First-principles data

Compound; Case; Method; Remark; Result
*PH₂ → *PH + *H on RuAl(100) (Al-terminated); -; RPBE//rev-vdW-DF2; not checked against measurements; reaction energy (each species adsorbed separately) 0.10 eV
RuCl(CO)₂* ⟶ RuCl(CO)* + CO* dissociation on the mixed Ru/Si-terminated (110) facet of RuSi (CsCl type); -; rev-vdW-DF2; this method puts whole depositions too far uphill; reaction energy (each species adsorbed separately) -0.05 eV
pristine W(110); "reaction HfCl4 → HfCl3* + Cl* at a full inhibitor layer of pyridine (bound by pyridine → C5H4N* + ½ H2; 4.7 per nm²), less one molecule per cell,, slab cell with a surface area of 1.48 nm²"; rev-vdW-DF2//r2SCAN+rVV10; "not checked against measurements; the inhibitors move aside, over an unknown barrier"; reaction energy (from the separated reactants to the adsorbed products) -0.97 eV
COOH* → CO₂* + H* on Ni(111); -; r2SCAN+rVV10//rev-vdW-DF2; not checked against measurements; reaction energy (each species adsorbed separately) -0.01 eV
elementary step CH₃CH* + * → CH₃* + CH* on Si-terminated NiSi₂(111); -; rev-vdW-DF2; not checked against measurements; reaction energy (each species adsorbed separately) -0.05 eV
amorphous Si2N2O with 1.7 NH2, 3.4 OH and 3.4 NH per nm²; "reaction O-[C3H9Si]* + MoCl5 → O-MoCl4* + [C3H9Si]Cl at a full inhibitor layer of (dimethylamino)trimethylsilane (bound by SiMe3(NMe2) + H* → SiC3H9* + C2H7N; 2.5 per nm²), 1.18 nm² cell"; r2SCAN+rVV10; "not checked against measurements; its edge-sharing tetrahedra may be unusually reactive; one patch of a glass that a learned potential made; the slab has a lower form"; reaction energy (from the separated reactants to the separated products) -0.21 eV
clean (100) surface of TiN; reaction benzotriazole → C6H5N3* (with its ring open), slab cell with a surface area of 1.16 nm²; optB88-vdW//r2SCAN+rVV10; not checked against measurements; reaction energy (from the separated reactants to the adsorbed products) -2.00 eV
reaction Mo((CH3)3CN)(NH2)* → Mo((CH3)3CN)(NH)* + H* on Mo/N-terminated β-Mo2N(001); -; optB88-vdW//rev-vdW-DF2; "this method puts whole depositions too far uphill; the program warned about an electronic state"; reaction energy (each species adsorbed separately) 0.03 eV
the reaction cyclo[CCHCHCHCH]* → CHCHCHCHC* on Ir(111); -; RPBE//rev-vdW-DF2; not checked against measurements; reaction energy (each species adsorbed separately) -0.75 eV
reaction vtms* → Si(CH3)3* + CH2CH* on Al-terminated θ-CuAl2(001); vtms: vinyltrimethylsilane, SiC5H12; RPBE//rev-vdW-DF2; not checked against measurements; reaction energy (each species adsorbed separately) -0.09 eV
HCOO* → CO₂* + H* on Co(0001); -; optB88-vdW//rev-vdW-DF2; not checked against measurements; reaction energy (each species adsorbed separately) 0.31 eV
reaction Al(acac)(CH3)* → Al(acac)* + CH3* on Al/Rh-terminated RhAl(110); acac: acetylacetonate; RPBE//rev-vdW-DF2; this method puts whole depositions too far uphill; reaction energy (each species adsorbed separately) -0.59 eV
a-Al₂O₃ with a surface OH coverage of 7.2 per nm²; "reaction [C2H5O]* + Mo(PhEt)2 → [C2H5O]Mo(PhEt)* + PhEt (Mo(PhEt)2 = bis(ethylbenzene)molybdenum) at a full inhibitor layer of ethanol (bound by EtOH + OH* → C2H5O* + H2O; 5.4 per nm²), slab cell with a surface area of 1.11 nm²"; rev-vdW-DF2//r2SCAN+rVV10; "not checked against measurements; one patch of a glass that a learned potential made; the separated products may be too high; the slab has a lower form"; reaction energy (from the separated reactants to the separated products) 2.36 eV
reaction Co(tmeda)Cl2* + Si* → Co(tmeda)Cl* + SiCl* on Si-terminated CoSi2(111); tmeda: tetramethylethylenediamine; RPBE//rev-vdW-DF2; this method puts whole depositions too far uphill; reaction energy (each species adsorbed separately) -0.86 eV
the reaction CHCHCHCHC* → CHCHCHCH* + C* on Si-terminated tetragonal MoSi2(112); -; optB88-vdW//rev-vdW-DF2; "not checked against measurements; the surface itself rearranges"; reaction energy (each species adsorbed separately) 1.28 eV
the reaction CH3CH* → CH2CH* + H* on Ru(10-15); -; r2SCAN+rVV10//rev-vdW-DF2; not checked against measurements; reaction energy (each species adsorbed separately) -0.50 eV
reaction AlCpI* → Al(Cp)* + I* on Al/Sc-terminated Al3Sc(111); -; rev-vdW-DF2; this method puts whole depositions too far uphill; reaction energy (each species adsorbed separately) -0.16 eV
*CH₃OH → *CH₂OH + *H on NbSi₂(101̄2) (Si-terminated); -; r2SCAN+rVV10//rev-vdW-DF2; not checked against measurements; reaction energy (each species adsorbed separately) -0.48 eV
amorphous Si3N4 with 4.3 NH2 and 4.3 NH per nm²; etch step (*N)3Si(NH2) + HF(g) + H2O(g) → (*N)2SiF(NH2) + *NH + H2O(g) (HF breaking the Si-N back bond, with H2O as the proton's relay), at the Si that starts bonded to N at 1.72, N at 1.75, N at 1.77 and N at 1.77 Å, whose 1.77 Å bond breaks, 1.16 nm² cell; r2SCAN+rVV10; "not checked against measurements; its edge-sharing tetrahedra may be unusually reactive; one patch of a glass that a learned potential made; one site of one small amorphous model; the surface is metastable, as it has a lower form"; "reaction energy (from the separated reactants to the separated products) -1.22 eV; reaction energy (from the separated reactants to the adsorbed products, before desorption) -1.70 eV; desorption energy of the gaseous product 0.47 eV"
*AlHCl → *AlH + *Cl on Al₃Ti(110) (Al-terminated); -; rev-vdW-DF2; this method puts whole depositions too far uphill; reaction energy (each species adsorbed separately) 0.30 eV
TaN(101̄1) surface reaction CH₃CH₂CH* → CH₃CH₂C* + H* (ε phase, N-terminated slab); -; rev-vdW-DF2; not checked against measurements; reaction energy (each species adsorbed separately) -0.72 eV
the reaction SiHF* → SiF* + H* on Mo(111); -; RPBE//rev-vdW-DF2; not checked against measurements; reaction energy (each species adsorbed separately) -0.41 eV
slab of Si(111) whose top-layer atoms are each capped with one H; etch step (*Si)3Si• + FNO(g) → (*Si)3SiF + NO(g) (the dangling bond taking F from FNO), 1.15 nm² slab model; rev-vdW-DF2//r2SCAN+rVV10; "not checked against measurements; other bonds change too"; "reaction energy (from the separated reactants to the separated products) -2.60 eV; reaction energy (from the separated reactants to the adsorbed products, before desorption) -3.21 eV; desorption energy of the gaseous product 0.60 eV"
the reaction SiFI3* → SiI3* + F* on Si-terminated PtSi(011) (axes b < a < c); -; r2SCAN+rVV10//rev-vdW-DF2; "not checked against measurements; a pose with a barely broken bond is lower"; reaction energy (each species adsorbed separately) -1.74 eV